Calculated properties

| Formula | Symmetry | System | Method | Remark | Result |
|---|---|---|---|---|---|
| NbMoS$_{4}$ | P$\bar{6}$m2, hexagonal | - | optB88-vdW | - | density of states within about 0.4 eV of the Fermi energy 0.369 states/eV per atom |
| bct tin | I4/mmm, tetragonal | - | DFT-PBE | - | ρ × λ parallel to the c axis 6.797 10⁻¹⁶ Ω m² |
| (110)-oriented aluminum arsenide surface | - | 8.1 Å thick film | PBEsol+D3 | doubtful: it includes the strain energy of another functional's geometry | surface formation energy 1.0 J/m^2 |
| (11$\bar{2}$0)-oriented RuMgN$_{2}$ surface | R3m, rhombohedral | 9.8 Å thick film | r2SCAN+rVV10 | doubtful: it includes the strain energy of another functional's geometry | surface formation energy 0.8 J/m^2 |
| Ni4AuCuSn2 | R-3m | Fe substituting for Ni (next to 1 Au, 3 Cu, 6 Ni and 4 Sn), 6.25% Fe | DFT-PBEsol | - | unit-cell parameter a 4.230 Å; c-axis lattice parameter 21.03 Å; mean dopant-site bond length (CN = 14) 2.753 Å; relative variation of the volume per atom 0.300 % |
| rock-salt RbH | Fm-3m | (110) surface, 8.4 Å film | DFT-PBEsol | - | height difference between the highest and lowest nuclei in the film 6.122 Å; smallest interatomic separation 2.808 Å |
| (010)-oriented m-zirconia surface | - | 10.5 Å thick film | DFT-PBE | - | mean distance to the closest neighbouring atom 2.039 Å; height difference between the highest and lowest nuclei in the film 9.452 Å; smallest interatomic separation 1.920 Å |
| NbTiSi$_{4}$ | Amm2, orthorhombic | - | DFT-PBE | doubtful: it includes the strain energy of another functional's geometry | formation enthalpy -0.5 eV per atom |